elementary step MoOCl4* → MoCl4* + O* on H-covered Mo(321) with 10.8 preadsorbed H atoms per nm², A = 1.11 nm² / harmonic transition-state theory on r²SCAN+rVV10//rev-vdW-DF2 (remark: the same calculation in rev-vdW-DF2 missed its lab check on clean surfaces' barriers; it may split as it lands; the barrier may be too high, as the path starts above the reactants' lowest state; the layer rearranges into a higher form than its reference, and a lower one may exist; may be too fast, as any rise to the separated fragments isn't counted; further bonds break past the saddle) / log₁₀ of the forward rate constant kf (s⁻¹) at 200 °C 8.8 / log₁₀ of the forward rate constant kf (s⁻¹) at 300 °C 9.5 / log₁₀ of the forward rate constant kf (s⁻¹) at 400 °C 10.0
the reaction Al(CH3)2Cl2* + Rh(PF3)2* → Rh(CH3)(PF3)2* + Al(CH3)Cl2* on Al/Rh-terminated RhAl(110) / harmonic transition-state theory on RPBE//rev-vdW-DF2 / common logarithm of the rate constant of the forward reaction in s⁻¹ per site, at 200 °C and unit coverages -4.5 / common logarithm of the rate constant of the forward reaction in s⁻¹ per site, at 300 °C and unit coverages -1.6 / common logarithm of the rate constant of the forward reaction in s⁻¹ per site, at 400 °C and unit coverages 0.5 / log10 of the backward rate constant in site⁻¹ s⁻¹ at 300 °C and unit coverages 1.9